First-principles data

cleavage of iodine from surface-bound Al(C$_{2}$H$_{5}$)I, with Al(C$_{2}$H$_{5}$) and I both staying adsorbed, on Al$_{3}$Ti(110) terminated by aluminum
functional: rev-vdW-DF2
remark: this method puts whole depositions too far uphill
ΔE of reaction with adsorbates at infinite separation: 0.14 eV

GaAl7N8 in Cm, interstitial Ti, an ordered alloy
functional: HSE06
remark: a lower state may be missing; a further charge may be stable; this method missed its lab check
maximum stable charge state: 4 e
lowest stable charge state q: -2 e